Crystal, Space group, Theory, Remark, Formation energy referenced to the Fm3̄m phases of BiSe and YSe [meV/atom]
YBi3Se4, Pm-3m, MACE-MPA-0 (machine-learned potential), doubtful: the cell and its end members may not have kept one structure, 92.75